LAK on r2SCAN geometries predicts that an In atom (with a share of the trapped electrons; neighbours O at 2.15, 2.17, 2.18 and 2.52 Å; nearest metal In at 2.77 Å; 2.07 Å from the defect) at an O vacancy holding one H (charge -1; as H on metal; the missing O was bonded to 2 In and 1 Ga; nearest metals In at 1.4 Å, In at 2.1 Å, Ga at 2.7 Å, Ga at 3.2 Å and Zn at 3.2 Å) in low-density non-crystalline InGaZnO4 (mass density 5.53 g/cm³) (remark: such values missed their lab check, which had only other elements; a learned potential made the glass; it may ionize in a larger cell; metals trap two of the electrons, and in HSE06 such forms are almost never as stable as charge +1) has a ¹¹⁵In nuclear quadrupole coupling constant (C_Q) of -333 MHz and a η (EFG) of 0.43.